DFT results

Task: estimate the rev-vdW-DF2 result for a bilayer of α-In2Se3 (fourfold side down) on α-In2Se3 (fourfold side up) sliding from AcBbA BcCaB to AcBbA CaAbC stacking (at +4% biaxial strain, sites lettered from the bottom, anions in capitals) (remark: not checked against measurements; sensitive to the choice of valence shells).
Answer: interlayer E_bind 15.89 meV Å⁻² and maximum interfacial shear stress between the sliding layers 367 MPa

Q: What does r2SCAN+rVV10 give for a 6-layer stack of H-MoTe2 in AbA BcB AbA BcB AbA BcB stacking (sites lettered from the bottom, anions in capitals) (remark: not checked against measurements)?
A: The interlayer adhesion energy per interface is 21.69 meV Å⁻², the electrostatic potential of the top vacuum region relative to the bottom one is -51.5 mV and the 2D electric polarization along the upward surface normal is -0.456 pC/m.